Calculated properties

formula, system, functional, remark, result
amorphous SiO2 with 4.1 OH per nm², "reaction O-H* + Zr(NMe2)4 → O-Zr(NMe2)3* + HNMe2 (Zr(NMe2)4 = tetrakis(dimethylamido)zirconium) at a full inhibitor layer of acetic acid (bound by AcOH + OH* → C2H3O2* + H2O; 3.4 per nm²), less one molecule per cell,, 1.45 nm² cell, gas at 10 Pa", transition-state theory on ωB97M-V//r2SCAN+rVV10, "not checked against measurements; from a constrained structure, not a true saddle; one patch of a glass that a learned potential made; the slab has a lower form; with estimated vibrations", "log10 of the net rate per site in s⁻¹, ignoring competing reactions (150 °C) 4.1; log10 of the net rate per site in s⁻¹, ignoring competing reactions (250 °C) 2.7; log10 of the net rate per site in s⁻¹, ignoring competing reactions (350 °C) 1.5"
amorphous Si3N4 with 4.3 NH2 and 4.3 NH per 100 Å² of surface, "reaction APTES → SiC9H23NO3* (in which the surface's N-Si bond parts; APTES = (3-aminopropyl)triethoxysilane), A = 1.16 nm², P = 10 Pa", transition-state theory on ωB97M-V//r2SCAN+rVV10, "r2SCAN+rVV10 missed its lab check on sticking probabilities; crowded by its periodic images; its edge-sharing tetrahedra may be unusually reactive; one patch of a glass that a learned potential made; other bonds change too; the product can fall back, so it assumes a further step that takes 1 s; the slab has a lower form; with estimated vibrations", "log10 of the net rate per site in s⁻¹, ignoring competing reactions (150 °C) -4.6; log10 of the net rate per site in s⁻¹, ignoring competing reactions (250 °C) -4.1; log10 of the net rate per site in s⁻¹, ignoring competing reactions (350 °C) -3.9; log10 of the net rate per site in s⁻¹, ignoring competing reactions (450 °C) -4.9"